Q: What does rSCAN give for tetragonal Hf₂CN (P4/mmm)?
A: The DOS near EF (about ±0.4 eV) is 0.198 states/eV per atom.

Q: What does DFT-PBEsol give for tetragonal RhIr (P4/mmm)?
A: The DOS near EF (about ±0.4 eV) is 1.145 states/eV per atom, the shear modulus (VRH average) is 209.2 GPa, the VRH Young's modulus is 522.2 GPa, the maximum zone-centre vibrational frequency of the computational cell is 229.4 cm⁻¹, the enthalpy of mixing ΔH_mix with respect to pure Fm3̄m iridium and Fm3̄m rhodium is -18.22 meV/atom and the Hill-averaged Poisson ratio is 0.248.

Task: estimate the DFT (LDA) result for orthorhombic Ni₂ZrSi₂ (Fmmm).
Answer: DOS near EF (about ±0.4 eV) 0.593 states/eV per atom

Task: estimate the DFT-PBEsol result for rhombohedral TaZr₂B₆ (R3̄m).
Answer: DOS near EF (about ±0.4 eV) 0.201 states/eV per atom, shear modulus (VRH average) 232.5 GPa, VRH Young's modulus 543.2 GPa, maximum zone-centre vibrational frequency of the computational cell 796.9 cm⁻¹, energy relative to the composition-weighted average of ZrB₂ and TaB₂ in their P6/mmm forms -14.17 meV/atom and Hill-averaged Poisson ratio 0.168

Q: What does vdW-DF-C09 give for rhombohedral MoNb₂B₆ (R3̄m)?
A: The DOS near EF (about ±0.4 eV) is 0.406 states/eV per atom and the maximum zone-centre vibrational frequency of the computational cell is 843.4 cm⁻¹.

Task: estimate the DFT-PBEsol result for A15 Nb3Pb (Pm-3n) (remark: doubtful).
Answer: DOS near EF (about ±0.4 eV) 1.030 states/eV per atom

Task: estimate the DFT-PBE result for rock-salt nickel hydride.
Answer: DOS near EF (about ±0.4 eV) 0.516 states/eV per atom

Q: What does DFT-r2SCAN give for tetragonal NbHfC₂ (P4/mmm) (remark: doubtful)?
A: The DOS near EF (about ±0.4 eV) is 0.279 states/eV per atom.

Task: estimate the r2SCAN+rVV10 result for tetragonal IrAl₂ (P4/mmm).
Answer: DOS near EF (about ±0.4 eV) 0.285 states/eV per atom

Q: What does LAK give for BeRh (Pm-3m)?
A: The DOS near EF (about ±0.4 eV) is 0.566 states/eV per atom.

Q: What does DFT-PBEsol give for LaZn (R-3m)?
A: The DOS near EF (about ±0.4 eV) is 0.936 states/eV per atom.

Q: What does DFT (LDA) give for orthorhombic Co₄ScHfSi₄ (Cmmm)?
A: The DOS near EF (about ±0.4 eV) is 0.528 states/eV per atom and the energy relative to the composition-weighted average of ScCo₂Si₂ and HfCo₂Si₂ in their I4/mmm forms is -0.273 meV/atom.

Task: estimate the DFT-PBEsol result for orthorhombic Al₆TiTa (Cmmm).
Answer: DOS near EF (about ±0.4 eV) 0.316 states/eV per atom, shear modulus (VRH average) 103.6 GPa, VRH Young's modulus 243.7 GPa, maximum zone-centre vibrational frequency of the computational cell 386.7 cm⁻¹, energy relative to the composition-weighted average of TiAl₃ and TaAl₃ in their I4/mmm forms -6.050 meV/atom and Hill-averaged Poisson ratio 0.177

Task: estimate the DFT-PBE result for cubic Zr₄C₃N (Pm3̄m).
Answer: DOS near EF (about ±0.4 eV) 0.198 states/eV per atom

Task: estimate the DFT-PBEsol result for rock-salt yttrium monoselenide.
Answer: DOS near EF (about ±0.4 eV) 0.459 states/eV per atom, shear modulus (VRH average) 35.05 GPa, VRH Young's modulus 92.86 GPa, C11 226.0 GPa, C12 19.34 GPa and C44 13.49 GPa

Q: What does DFT-PBEsol give for CuAg3Br4 (Pm-3m)?
A: The DOS near EF (about ±0.4 eV) is 0.156 states/eV per atom, the shear modulus (VRH average) is 11.27 GPa, the VRH Young's modulus is 31.66 GPa, the maximum zone-centre vibrational frequency of the computational cell is 148.0 cm⁻¹, the Hill-averaged Poisson ratio is 0.405 and the speed of sound (longitudinal, polycrystalline) is 3.238 km/s.